DFT results

Q: What does DFT-r2SCAN give for P substituting for Ru at the metastable form of the coincidence interface of RuAl(110) with O-terminated α-quartz SiO2(0001) (area per solute 1.26 nm², supercell with 10:6 surface cells, rotation angle 0°, in-plane strains in SiO₂ of 1.1% and -1%) (remark: not checked against measurements; an idealized interface, with no sites tried inside the SiO2; the partner has distorted; the clean interface may be only metastable; the host has moments that may be an artifact; the interface was relaxed in a higher electronic state)?
A: The segregation energy from a substitutional site in bulk RuAl (negative if bound) (most stable site) is -3.84 eV.

Q: What does PBE0-D3(BJ)//ωB97X-D3(BJ) give for dissociative electron ionization of gaseous SnH₂(SiH₃) to SnH₂⁺ (as an ion–neutral complex), SiH₃ and 2 electrons (remark: not checked against measurements)?
A: The thermochemical threshold energy at 0 K is 9.55 eV.

Task: estimate the ωB97M-V//ωB97X-D3(BJ) result for gaseous GaCl(dmae) (name: chloro(2-dimethylaminoethoxo)gallium) (remark: not checked against measurements).
Answer: adiabatic ionization energy 6.09 eV

Q: What does RPBE//rev-vdW-DF2 give for the reaction MoCp(CO)2(NO)(g) + 4/3 O3(g) → Mo(s) + 7 CO(g) + 5/2 H2(g) + 1/2 N2(g) (remark: this method missed its lab check, putting depositions too far uphill)?
A: The electronic reaction energy is -4.08 eV, the reaction free energy with each gas at 1 bar (200 °C) is -10.23 eV, the reaction free energy with each gas at 1 bar (300 °C) is -11.34 eV and the reaction free energy with each gas at 1 bar (400 °C) is -12.45 eV.

Task: estimate the rev-vdW-DF2 result for the CH₂CHOH adsorbate on W(110) (remark: this method missed its lab check on binding energies).
Answer: harmonic free energy of adsorption at 10 Pa (200 °C) -0.67 eV, harmonic free energy of adsorption at 10 Pa (300 °C) -0.39 eV and harmonic free energy of adsorption at 10 Pa (400 °C) -0.11 eV

Q: What does rev-vdW-DF2 give for the reaction Al(CH3CH(CH2)CH3)* + H* → Al* + CH3CH(CH3)CH3* on Al-terminated RuAl(100) (remark: this method puts whole depositions too far uphill)?
A: The reaction energy (each species adsorbed separately) is -0.37 eV.

Q: What does PBE0-D3(BJ)/SMD//B3LYP-D4 with 12 explicit outer waters give for the aqueous equilibrium [SnCl(H2O)3]⁺ ⇌ [SnCl(OH)(H2O)2] + H⁺ (remark: the same calculation in ωB97M-V/SMD missed its lab check; the method's mean absolute error on like measurements is 2.2 log units)?
A: The pKa at 25 °C is 2.7.

Task: estimate the RPBE//rev-vdW-DF2 result for the reaction CH3C(CH3)CH3* → CH3C(CH2)CH3* + H* on Ru(10-15).
Answer: activation barrier from the adsorbed reactant 0.04 eV

Task: estimate the HSE06-D3(BJ)//r2SCAN+rVV10 result for the reaction Ga* + 3 F* + 2 CH3CN(g) → Ga vacancy + GaF3(CH3CN)2(g) at a top Ga atom (originally bonded to 3 F and 2 O) on fluorinated β-Ga2O3(010), with 11.6 F per nm² (1.37 nm² cell) (remark: not checked against measurements; the surface is metastable, as it has a lower form).
Answer: overall reaction energy per atom removed 2.77 eV

Q: What does r2SCAN-D4//ωB97X-D3(BJ) give for SiCl₂⁻ formation through loss of neutral SiH₃O in DEA to gaseous SiCl₂(OSiH₃) (remark: not checked against measurements)?
A: The thermochemical threshold energy at 0 K is 2.54 eV.

Task: estimate the scalar-relativistic PBE0 result for an isolated neutral S–Y atom pair (lowest state found, referenced to the free atoms) (remark: not checked against measurements).
Answer: interaction energy (1.1 Å apart) 77.26 eV, interaction energy (1.2 Å apart) 50.36 eV, interaction energy (1.3 Å apart) 32.93 eV, interaction energy (1.4 Å apart) 20.71 eV, interaction energy (1.5 Å apart) 12.17 eV and interaction energy (1.6 Å apart) 6.005 eV

Task: estimate the rev-vdW-DF2 result for Si(nPr)Cl3 adsorbed on bare β-Mo2N(001) (undissociated, 0.69 molecules/nm²) (remark: the same calculation in r2SCAN+rVV10 missed its lab check; the surface is metastable, as it has a lower form; at best metastable, as a reacted form is lower in r2SCAN+rVV10; a bond of the surface opens).
Answer: adsorption energy (negative if bound) -1.77 eV